| compound | system | theory | result |
|---|---|---|---|
| [Ir(NH3)(OH)(H2O)4]²⁺(aq) | geometry: octahedral, multiplicity: 1 | ωB97M-V/SMD//B3LYP-D4 with no outer waters | highest occupied orbital eigenvalue εH -9.239 eV; energy of the lowest unoccupied molecular orbital (which may be diffuse) 0.399 eV; continuum solvation energy -963.8 kJ mol⁻¹; dipole moment about the center of mass 7.25 D |
| [VO2F3]²⁻(aq) | TBPY-5 geometry, singlet spin state | ωB97M-V/SMD//B3LYP-D4 with no outer waters | highest occupied orbital eigenvalue εH -10.073 eV; energy of the lowest unoccupied molecular orbital (which may be diffuse) 0.688 eV; continuum solvation energy -897.7 kJ mol⁻¹; dipole moment about the center of mass 0.96 D |
| monoanion [SnCl5(H2O)]⁻ in water solution | geometry: octahedral, multiplicity: 1 | ωB97M-V/SMD//B3LYP-D4 with no outer waters | highest occupied orbital eigenvalue εH -10.043 eV; energy of the lowest unoccupied molecular orbital (which may be diffuse) -0.713 eV; continuum solvation energy -220.1 kJ mol⁻¹; dipole moment about the center of mass 7.52 D |
| aqueous [Zr(HPO4)(H2PO4)(OH)(H2O)4] | pentagonal bipyramidal, singlet, ligand bound by 2 phosphoryl O, protonated at phosphoryl O ×3; ligand, in any protonation state: phosphate | ωB97M-V/SMD//B3LYP-D4 with no outer waters | highest occupied orbital eigenvalue εH -10.203 eV; energy of the lowest unoccupied molecular orbital (which may be diffuse) 0.523 eV; continuum solvation energy -333.4 kJ mol⁻¹; dipole magnitude 23.89 D |
| monoanion [SbF3(OH)]⁻ in water solution | sawhorse structure, 2S + 1 = 1 | ωB97M-V/SMD//B3LYP-D4 with no outer waters | highest occupied orbital eigenvalue εH -9.734 eV; energy of the lowest unoccupied molecular orbital (which may be diffuse) 1.096 eV; continuum solvation energy -265.4 kJ mol⁻¹; dipole moment about the center of mass 5.60 D |
| monoanion [TaO(OH)4(H2O)]⁻ in water solution | geometry: distorted octahedral, multiplicity: 1 | ωB97M-V/SMD//B3LYP-D4 with no outer waters | highest occupied orbital eigenvalue εH -10.027 eV; energy of the lowest unoccupied molecular orbital (which may be diffuse) 0.773 eV; continuum solvation energy -378.6 kJ mol⁻¹; dipole moment about the center of mass 13.28 D |
| [MoO(NH2OH)(OH)3] (solvent: water) | distorted square pyramidal, doublet, ligand bound by 1 O on N, protonated at amine N; ligand, in any protonation state: hydroxylamine | ωB97M-V/SMD//B3LYP-D4 with no outer waters | highest occupied orbital eigenvalue εH -8.893 eV; energy of the lowest unoccupied molecular orbital (which may be diffuse) 0.126 eV; continuum solvation energy -137.4 kJ mol⁻¹; dipole magnitude 12.09 D |
| [Ni(C3H2O4)2(H2O)2]²⁻(aq) | octahedral, triplet, ligand bound by 4 carboxyl O; ligand, in any protonation state: malonate | ωB97M-V/SMD//B3LYP-D4 with no outer waters | highest occupied orbital eigenvalue εH -9.240 eV; energy of the lowest unoccupied molecular orbital (which may be diffuse) 0.787 eV; continuum solvation energy -815.1 kJ mol⁻¹; dipole moment about the center of mass 12.01 D |
| [Mn(C3H4N2)(OH)(H2O)4]⁺(aq) | octahedral, sextet, ligand bound by 1 ring N, protonated at ring N; ligand, in any protonation state: pyrazole | ωB97M-V/SMD//B3LYP-D4 with no outer waters | highest occupied orbital eigenvalue εH -8.633 eV; energy of the lowest unoccupied molecular orbital (which may be diffuse) 0.452 eV; continuum solvation energy -310.7 kJ mol⁻¹; dipole moment about the center of mass 10.19 D |
| [Ga(C6H5N3)(OH)(H2O)4]²⁺(aq) | octahedral, singlet, ligand bound by 1 ring N, protonated at ring N; ligand, in any protonation state: benzotriazole | ωB97M-V/SMD//B3LYP-D4 with no outer waters | highest occupied orbital eigenvalue εH -9.454 eV; energy of the lowest unoccupied molecular orbital (which may be diffuse) 0.009 eV; continuum solvation energy -865.9 kJ mol⁻¹; dipole moment about the center of mass 15.57 D |
| aqueous [Al(C6H5O3)(H2O)4]²⁺ | octahedral, singlet, ligand bound by 1 carbonyl O and 1 phenolic O; ligand, in any protonation state: maltolate | ωB97M-V/SMD//B3LYP-D4 with no outer waters | highest occupied orbital eigenvalue εH -8.873 eV; energy of the lowest unoccupied molecular orbital (which may be diffuse) 0.197 eV; continuum solvation energy -858.6 kJ mol⁻¹; dipole moment about the center of mass 16.53 D |
| [Pb(H3SiO4)(H2O)3]⁺(aq) | distorted seesaw, singlet, ligand bound by 1 O, protonated at O ×3; ligand, in any protonation state: silicate | ωB97M-V/SMD//B3LYP-D4 with no outer waters | highest occupied orbital eigenvalue εH -10.775 eV; energy of the lowest unoccupied molecular orbital (which may be diffuse) 0.526 eV; continuum solvation energy -372.9 kJ mol⁻¹; dipole moment about the center of mass 10.31 D |
| [MoO2(HPO4)(H2PO4)(OH)(H2O)]²⁻(aq) | distorted octahedral, singlet, ligand bound by 2 phosphoryl O, protonated at phosphoryl O ×3; ligand, in any protonation state: phosphate | ωB97M-V/SMD//B3LYP-D4 with no outer waters | highest occupied orbital eigenvalue εH -10.015 eV; energy of the lowest unoccupied molecular orbital (which may be diffuse) 0.074 eV; continuum solvation energy -770.6 kJ mol⁻¹; dipole moment about the center of mass 16.64 D |
| [Ca(OH)2(H2O)6] (solvent: water) | distorted dodecahedral, singlet | ωB97M-V/SMD//B3LYP-D4 with no outer waters | highest occupied orbital eigenvalue εH -10.037 eV; energy of the lowest unoccupied molecular orbital (which may be diffuse) 0.487 eV; continuum solvation energy -159.0 kJ mol⁻¹; dipole magnitude 9.72 D |
| [Ce(HO2)2(H2O)5]²⁺(aq) | distorted tricapped trigonal prismatic, singlet, ligand bound by 2 O and 2 OH, protonated at coordinated O ×2; ligand, in any protonation state: peroxide | ωB97M-V/SMD//B3LYP-D4 with no outer waters | highest occupied orbital eigenvalue εH -10.658 eV; energy of the lowest unoccupied molecular orbital (which may be diffuse) -1.607 eV; continuum solvation energy -1018.0 kJ mol⁻¹; dipole moment about the center of mass 16.43 D |
| [Cu(NH2OH)(H2O)3]⁺(aq) | roughly seesaw, singlet, ligand bound by 1 amine N, protonated at O on N; ligand, in any protonation state: hydroxylamine | ωB97M-V/SMD//B3LYP-D4 with no outer waters | highest occupied orbital eigenvalue εH -8.624 eV; energy of the lowest unoccupied molecular orbital (which may be diffuse) 0.515 eV; continuum solvation energy -278.6 kJ mol⁻¹; dipole moment about the center of mass 4.21 D |